DFT results

Q: What does r2SCAN+rVV10 give for a rearranged form of fluorinated wurtzite ZnO(10-10), with F, after replacing 1.5 O per nm² by 2 F each (1.34 nm² cell) (remark: a rebuilt layer, which a real surface needn't reach; from a provisional projection)?
A: The bond-averaged F–Zn ICOHP for added F with 3-fold Zn coordination and at least one bonded Zn more than 0.6 Å above it is -1.10 eV and the average F-Zn bond order (ICOBI) for added F bonded to 3 Zn (at least one of them more than 0.6 Å above the F) is 0.11.